Simulation summary

The reaction O-H* + Ru(EtCp)(NC4H4) → O-Ru(EtCp)* + pyrrole (Ru(EtCp)(NC4H4) = (ethylcyclopentadienyl)(pyrrolyl)ruthenium) at a full inhibitor layer of bis(dimethylamino)dimethylsilane (bound by SiMe2(NMe2)2 + H* → SiC4H12N* + C2H7N; 2.1 per nm²), less one molecule per cell, on amorphous SiO2 with 4.1 OH per 100 Å² of surface (surface cell area 1.45 nm², p = 10 Pa) was studied in transition-state theory on r2SCAN+rVV10 (remark: not checked against measurements; no saddle was found; one patch of a glass that a learned potential made; the products lie above the transition state; the reference layer relaxed to a lower form; the slab has a lower form; with estimated vibrations), where its lg(r_net / s⁻¹) per site, competing pathways excluded, T = 150 °C equals -10.0, its lg(r_net / s⁻¹) per site, competing pathways excluded, T = 250 °C equals -7.4 and its lg(r_net / s⁻¹) per site, competing pathways excluded, T = 350 °C equals -5.6. The reaction N-H* + MoO2Cl2 → N-MoO2Cl* + HCl at a full inhibitor layer of CF3COOH (bound by CF3COOH + NH2* → C2O2F3* + NH3; 3.4 per nm²) on a-Si3N4 slab terminated by NH2 (4.3 nm⁻²) and NH (4.3 nm⁻²) (surface cell area 1.16 nm², p = 10 Pa) was studied in transition-state theory on rev-vdW-DF2//r2SCAN+rVV10 (remark: not checked against measurements; its edge-sharing tetrahedra may be unusually reactive; one patch of a glass that a learned potential made; the slab has a lower form; with estimated vibrations), where its lg(r_net / s⁻¹) per site, competing pathways excluded, T = 250 °C equals -7.8, its lg(r_net / s⁻¹) per site, competing pathways excluded, T = 400 °C equals -6.2 and its lg(r_net / s⁻¹) per site, competing pathways excluded, T = 550 °C equals -5.1.